Calculated properties

We ran r2SCAN on the (201) surface of Pd6CuZn2 (P42/mnm) and found that its work function is 4.77 eV.

We ran r²SCAN+rVV10 on Ca2SiS4 (Pnma) and found that its elongation of the equilibrium shape is 1.08, its flatness of the equilibrium shape is 1.043, its share of the equilibrium shape on its main form of face is 33 %, its mean surface energy of the equilibrium shape is 0.68 J/m², its formation energy of a 5 nm particle is -1.643 eV per atom and its sphericity of the equilibrium shape is 0.94.

We ran r²SCAN+rVV10 on Li8NbO6 (P-1) and found that its formation energy is -2.21 eV per atom.

When Al1 Ca1 Cu2 (R-3m, rhombohedral) is calculated with r2SCAN, the net magnetic moment is 0.00 μB per atom.

When Al1 In2 Sb3 (I-4m2, tetragonal) is calculated with r²SCAN+rVV10, the elongation of the equilibrium shape is 1, the flatness of the equilibrium shape is 1.009, the mean surface energy of the equilibrium shape is 0.62 J/m², the formation energy of a 5 nm particle is -0.042 eV per atom and the sphericity of the equilibrium shape is 0.92.

We ran r²SCAN+U on Li1 O5 V2 (Pmn21, orthorhombic) and found that its bulk modulus is 62 GPa.

When hydrogen in an interstitial position (H(i)) in Sn2 Te5 (C2/m, monoclinic) is calculated with r²SCAN+rVV10, against HSE06's band edges, the defect's deepest level, from the nearer band edge is 0.17 eV, the defect's donor level, below the conduction-band bottom is 0.17 eV, the defect's acceptor level, above the valence-band top is 0.22 eV and the formation energy of interstitial H⁺ at the valence-band top is 1.36 eV.

We ran r2SCAN on a Ba1 Ru2 Sb2(001) slab (I4/mmm, tetragonal) and found that its work function is 1.60 eV.